Crystal  Space group  System  Functional  Remark  Result
ZrPtS4  P2/m  sheared by +6.75% between the [010] and [001] axes  vdW-DF-cx  -  energy relative to the unstrained cell 10.80 meV/atom; shear stress 2.612 GPa
Ta2WMoSi8  Cmm2  (100)-plane biaxial strain: -1%  MACE-MPA-0 (machine-learned potential)  -  energy relative to the unstrained cell 5.411 meV/atom; mean in-plane stress, positive in tension -6.346 GPa
ordered CdS0.375Te0.625  P3m1  uniaxial strain ε = -1% along [0001]  DFT-PBEsol  -  energy relative to the unstrained cell 0.563 meV/atom; uniaxial stress, positive in tension -0.551 GPa
ordered In0.75Ga0.25P  P-4m2  (001)-plane biaxial strain: +1.6%  MACE-MPA-0+D3(BJ) (machine-learned potential)  -  energy relative to the unstrained cell 3.332 meV/atom; mean in-plane stress, positive in tension 1.320 GPa
CoNiGe2  Pmc21  sheared by +3.38% between the [100] and [010] axes  MACE-MPA-0 (machine-learned potential)  -  energy relative to the unstrained cell 4.307 meV/atom; shear stress 3.014 GPa
ilmenite-type MgSnO3  -  +1.5% [0001] uniaxial strain, lateral dimensions fixed  SevenNet-0 (machine-learned potential)  -  energy relative to the unstrained cell 1.598 meV/atom; uniaxial stress, positive in tension 2.896 GPa
Al4Hf3C6  R-3m  under biaxial strain of +1.5% in the (0001) plane, other dimensions fixed  DFT-PBEsol  -  energy relative to the unstrained cell 8.615 meV/atom; mean in-plane stress, positive in tension 7.558 GPa
ordered Ga1.5Al0.5O3  Cm  sheared by +2.25% between the [100] and [010] axes  GFN1-xTB (tight binding)  -  energy relative to the unstrained cell 1.353 meV/atom; shear stress 1.748 GPa
CuAu-ordered InGaSb2  P-4m2  +3.6% shear strain between [100] and [001]  MACE-MPA-0 (machine-learned potential)  -  energy relative to the unstrained cell 3.881 meV/atom; shear stress 1.047 GPa
GeSSe  -  sheet, +2% biaxial strain in its plane  DFT-PBEsol  doubtful: it includes the strain energy of another functional's geometry  energy relative to the unstrained cell 21.47 meV/atom
SrLaGaO4  I4mm  under biaxial strain of +1.5% in the (110) plane, other dimensions fixed  PET-OMat-S+D3(BJ) (machine-learned potential)  -  energy relative to the unstrained cell 6.260 meV/atom; mean in-plane stress, positive in tension 4.793 GPa
Ba3HfTi2O9  Cmmm  +2% [100] uniaxial strain, lateral dimensions fixed  MACE-MPA-0 (machine-learned potential)  -  energy relative to the unstrained cell 4.913 meV/atom; uniaxial stress, positive in tension 5.616 GPa
CoNi3  I4/mmm  uniaxial strain ε = +1% along [001]  MACE-MPA-0 (machine-learned potential)  -  energy relative to the unstrained cell 0.679 meV/atom; uniaxial stress, positive in tension 2.006 GPa
KSrCO3F  P-6m2  (11-20)-plane biaxial strain: +1%  DFT-PBE  -  energy relative to the unstrained cell 0.605 meV/atom; mean in-plane stress, positive in tension 0.811 GPa
Bi5Sb3  R3m  +1.6% [11-20] uniaxial strain, lateral dimensions fixed  PET-OMAD-S (machine-learned potential)  -  energy relative to the unstrained cell 1.865 meV/atom; uniaxial stress, positive in tension 1.126 GPa
HfMoNi  Imma  (001)-plane biaxial strain: -1.5%  SevenNet-0 (machine-learned potential)  -  energy relative to the unstrained cell 3.119 meV/atom; mean in-plane stress, positive in tension -2.132 GPa
MoSn3S8  R-3m  under biaxial strain of +2% in the (0001) plane, other dimensions fixed  PET-MAD-S 1.6 (machine-learned potential)  -  energy relative to the unstrained cell 5.119 meV/atom; mean in-plane stress, positive in tension 1.665 GPa
HgBr  I4/mmm  sheared by +2.25% between the [110] and [001] axes  PET-OMAD-S+D3(BJ) (machine-learned potential)  -  energy relative to the unstrained cell 0.418 meV/atom; shear stress 0.217 GPa
AgInI2  -  2D slab, uniaxial ε = +1.6% along the shortest lattice translation  DFT (LDA)  -  energy relative to the unstrained cell 0.601 meV/atom; uniaxial stress, positive in tension 0.264 N/m
Cu2PbO2  C2/c  +2.25% shear strain between [001] and [010]  PET-OMat-S (machine-learned potential)  -  energy relative to the unstrained cell 0.574 meV/atom; shear stress 0.522 GPa
SnGeTe2  R-3m  -0.8% biaxial strain in the (0001) plane  DFT (LDA)  -  energy relative to the unstrained cell 0.998 meV/atom; mean in-plane stress, positive in tension -0.643 GPa
orthorhombic perovskite ScAlO3  -  uniaxial strain ε = -3% along [001]  DFT-PBEsol  -  energy relative to the unstrained cell 8.586 meV/atom; uniaxial stress, positive in tension -9.447 GPa
ordered Sn0.25Si0.25Ge0.5  Cm  (100)-plane biaxial strain: -1%  GFN1-xTB (tight binding)  -  energy relative to the unstrained cell 1.936 meV/atom; mean in-plane stress, positive in tension -1.228 GPa
Fe2PtNi5  Pmm2  +1% uniaxial strain along [001]  PET-OMat-S (machine-learned potential)  -  energy relative to the unstrained cell 0.553 meV/atom; uniaxial stress, positive in tension 1.528 GPa
GeBiSbTe4  -  2D slab, ΔL/L0 = +2% along the in-plane direction orthogonal to a shortest lattice vector, other dimensions clamped  PET-OMat-S (machine-learned potential)  -  energy relative to the unstrained cell 1.718 meV/atom; uniaxial stress, positive in tension 1.153 N/m
Na4B2O5  C2/c  (100)-plane biaxial strain: +1%  PET-MAD-S 1.6 (machine-learned potential)  -  energy relative to the unstrained cell 0.621 meV/atom; mean in-plane stress, positive in tension 0.864 GPa
AlIn3P4  P-43m  -1% uniaxial strain along [110]  PET-OMat-S (machine-learned potential)  -  energy relative to the unstrained cell 0.735 meV/atom; uniaxial stress, positive in tension -0.939 GPa
BaAl2B2O7  R32  +3% biaxial strain in the (0001) plane, other dimensions held  DFT-PBEsol  -  energy relative to the unstrained cell 18.60 meV/atom; mean in-plane stress, positive in tension 6.667 GPa
Be3MgO4  I-42m  (100)-plane biaxial strain: -1%  PBE+D3(BJ)  -  energy relative to the unstrained cell 1.382 meV/atom; mean in-plane stress, positive in tension -2.829 GPa
MgCdSn2O6  R3  +3% biaxial strain in the (0001) plane, other dimensions held  MACE-MPA-0 (machine-learned potential)  -  energy relative to the unstrained cell 24.89 meV/atom; mean in-plane stress, positive in tension 9.981 GPa
Pt2AgZn  Pmmm  (100)-plane biaxial strain: -2%  PET-MAD-S 1.6 (machine-learned potential)  -  energy relative to the unstrained cell 7.849 meV/atom; mean in-plane stress, positive in tension -4.060 GPa
HfTeF2  P4/mmm  -1% biaxial strain in the (001) plane  DFT-PBEsol  -  energy relative to the unstrained cell 4.057 meV/atom; mean in-plane stress, positive in tension -2.552 GPa